Computed values

MoTa2VC2 (Pm) | DFT (PBEsol) | ρ(300 K) 20.1 μΩ·cm
NiAs-type MgSe (P63/mmc), -0.75% biaxial strain in the (0001) plane | PET-OMAD-S+D3(BJ) (machine-learned potential) | mean atomic volume 19.3 Å3/atom
LiSe8 (C2) | DFT (PBEsol) (remark: without LO-TO splitting) | maximum zone-center phonon frequency (no LO-TO splitting) 310 cm^-1
Co2HfSi2 (I4/mmm), shear strain of +3.6% between the [100] and [001] directions | DFT (PBEsol) (remark: without LO-TO splitting) | maximum zone-center phonon frequency (no LO-TO splitting) 532 cm^-1
ordered In0.75Al0.25P0.25As0.75 (Pmm2) | r2SCAN meta-GGA | calculated direct gap E_g,dir 0.752 eV
V3Mn (Cmmm) | DFT (PBEsol) | lowest optical phonon frequency at Γ (imaginary shown as negative) 138.6 cm^-1
NbInO2 (R-3m) | RPA@r2SCAN | formation energy per atom -1.78 eV atom⁻¹
V3MoSe2Te6 (P3m1) | r2SCAN+rVV10 | mean atomic volume 24.4 Å3/atom
Li3AgTe (P6_3/m) | SOGGA | mean atomic volume 21.3 Å3/atom
AgLaTe2 (R-3m) | r2SCAN meta-GGA | formation energy per atom -1.12 eV atom⁻¹
ordered Ba0.5Ca0.5AgP (P-3m1) | HSE06 hybrid DFT | calculated direct gap E_g,dir 1.065 eV
Ni2CuSn (I4/mmm), -2% (001) biaxial strain | PET-MAD-S 1.6 (machine-learned potential) (remark: without LO-TO splitting) | maximum zone-center phonon frequency (no LO-TO splitting) 246 cm^-1